First-principles data

KNaPb2Cl6 (space group R3) by r2SCAN+rVV10 → dE_g/dP 77.4 meV/GPa, calculated band-gap deformation potential dE_g/d ln V -1.77 eV, calculated V(∂E_g^dir/∂V) -3.06 eV, modulus of hydrostatic compression 22.8 GPa
Sr2Cu2ZrS5 (space group C2/m) by r2SCAN meta-GGA → dE_g/dP -37.4 meV/GPa, calculated band-gap deformation potential dE_g/d ln V 2.32 eV, calculated V(∂E_g^dir/∂V) 1.63 eV, modulus of hydrostatic compression 61.9 GPa
BaAg2SiTe2S2 (space group C2) by r2SCAN+rVV10 → dE_g/dP -94.1 meV/GPa, calculated band-gap deformation potential dE_g/d ln V 3.27 eV, calculated V(∂E_g^dir/∂V) 3.27 eV, modulus of hydrostatic compression 34.7 GPa
Ba3Cr2TaO9 (space group Ama2) by r2SCAN+U → dE_g/dP -3.6 meV/GPa, calculated band-gap deformation potential dE_g/d ln V 0.54 eV, calculated V(∂E_g^dir/∂V) 0.53 eV, logarithmic derivative of the magnetic moment with respect to volume 0.36, modulus of hydrostatic compression 148 GPa